Zn3CdO4 in Pm-3m by DFT-r2SCAN -> B_0 178 GPa
MoTiN2 in P-6, #174 by DFT-PBE -> average DOS within approximately ±0.4 eV of the Fermi level 0.182 states/eV per atom
ordered PtGe0.5Si0.5 in Pmn2_1, #31 by DFT-PBE -> unit-cell edge length a 3.665 angstrom, b 5.799 angstrom, cell parameter along the c axis 6.071 angstrom, theoretical density 12.64 g/cc, average nearest-neighbor distance 2.482 angstrom, minimum nearest-neighbour distance 2.442 angstrom
NiCo3Si4 in R3, #146, neutral Ni vacancy, 32-atom cell, from the pure elements by DFT-r2SCAN (remark: doubtful: it includes the strain energy of another functional's geometry) -> defect formation energy 1.17 eV
ordered In0.2Ga0.8Sb in R3m, #160 by PBE+D3 (remark: doubtful: it includes the strain energy of another functional's geometry) -> E_f -0.15 eV atom⁻¹
half-Heusler SnAuSc in F-43m, #216, (1 1 0) slab, 6.8 Å film by DFT-HSE06 -> vacuum work function 4.30 eV
GaAl4As5 in Imm2, (100) surface, 6.1 Å film by HSE06@PBE -> calculated energy gap 0.92 eV
HfZr2SnO8 in P-1 by DFT-PBE -> m_e* 0.53 m_0
α-Zr, (0001) slab, 10.2 Å film by optB88-vdW (remark: doubtful: it includes the strain energy of another functional's geometry) -> surface energy γ 1.87 J/m2 [observed: Zr (α (hcp), P63/mmc): mean surface energy = 1.9 J/m²]
GeSi3C3Sn in P3m1, #156 by r²SCAN+D3(BJ) -> E_f 0.34 eV atom⁻¹
1T-TiSe2 in P-3m1, sheet, 4 layers by DFT-r2SCAN -> average DOS within approximately ±0.2 eV of the Fermi level 0.235 states/eV per atom
FeMnV2 in P4/mmm, #123 by optB88-vdW -> net magnetization 0.13 μB/atom